Simulation summary

formula & symmetry & theory & result \\
\hline
Y$_{2}$Te$_{3}$ & #15 & r2SCAN+rVV10 shifted to the HSE06 gap & refractive index at long wavelengths 2.91; electronic permittivity 8.48; refractive index at 589 nm 3.71; birefringence at long wavelengths 0.042; birefringence at 589 nm 0.174; onset of direct absorption at 1 per μm 1.82 eV \\
CsYbP$_{2}$O$_{7}$ & #14 & r2SCAN shifted to the HSE06 gap & refractive index at long wavelengths 1.53; electronic permittivity 2.34; refractive index at 589 nm 1.54; birefringence at long wavelengths 0.015; birefringence at 589 nm 0.015; Abbe number 92 \\
LaBi$_{2}$O$_{4}$F & #123 & r2SCAN shifted to the HSE06 gap & refractive index at long wavelengths 2.17; electronic permittivity 4.72; refractive index at 589 nm 2.28; birefringence at long wavelengths 0.012; birefringence at 589 nm 0.034; onset of direct absorption at 1 per μm 2.54 eV \\
Mn(N2H5)Cl3·2H2O & P21/c & r2SCAN+U+rVV10 shifted to the HSE06 gap & refractive index at long wavelengths 1.66; electronic permittivity 2.75; refractive index at 589 nm 1.68; birefringence at long wavelengths 0.015; birefringence at 589 nm 0.016; Abbe number 51 \\
CsNaGeF$_{6}$ & #57 & r2SCAN shifted to the HSE06 gap & refractive index at long wavelengths 1.42; electronic permittivity 2.01; refractive index at 589 nm 1.42; birefringence at long wavelengths 0.004; birefringence at 589 nm 0.004; Abbe number 100 \\
Cs(H3PO4)(H2PO4) & P21/c & r2SCAN shifted to the HSE06 gap & refractive index at long wavelengths 1.51; electronic permittivity 2.28; refractive index at 589 nm 1.52; birefringence at long wavelengths 0.029; birefringence at 589 nm 0.030; Abbe number 86 \\
ScAsS$_{3}$ & #62 & r2SCAN+rVV10 shifted to the HSE06 gap & refractive index at long wavelengths 2.80; electronic permittivity 7.85; refractive index at 589 nm 3.14; birefringence at long wavelengths 0.191; birefringence at 589 nm 0.099; onset of direct absorption at 1 per μm 1.70 eV \\
ZnSn$_{2}$F$_{6}$ & #12 & r2SCAN+rVV10 shifted to the HSE06 gap & refractive index at long wavelengths 1.82; electronic permittivity 3.31; refractive index at 589 nm 1.86; birefringence at long wavelengths 0.122; birefringence at 589 nm 0.139; Abbe number 26 \\
K$_{2}$NaBrF$_{2}$ & #123 & r2SCAN shifted to the HSE06 gap & refractive index at long wavelengths 1.53; electronic permittivity 2.33; refractive index at 589 nm 1.54; birefringence at long wavelengths 0.004; birefringence at 589 nm 0.003; Abbe number 47 \\
BaIrO$_{5}$ & #2 & r2SCAN shifted to the HSE06 gap & refractive index at long wavelengths 3.13; electronic permittivity 9.77; refractive index at 589 nm 3.68; birefringence at long wavelengths 0.581; birefringence at 589 nm 2.092; onset of direct absorption at 1 per μm 1.53 eV \\
Ba2NF & R3m & r2SCAN shifted to the HSE06 gap & refractive index at long wavelengths 2.23; electronic permittivity 4.96; refractive index at 589 nm 2.41; birefringence at long wavelengths 0.041; birefringence at 589 nm 0.041; onset of direct absorption at 1 per μm 2.51 eV \\
Rb3Ca2RhO6 & C2/m & r2SCAN shifted to the HSE06 gap & refractive index at long wavelengths 2.27; electronic permittivity 5.15; birefringence at long wavelengths 0.260; birefringence at 589 nm 1.783; onset of direct absorption at 1 per μm 1.72 eV; computed onset above band gap 0.07 eV \\